Calculated properties

[DFT-r2SCAN] In2BAlSb2P2 (No. 1): volume = 23.9 Å³/atom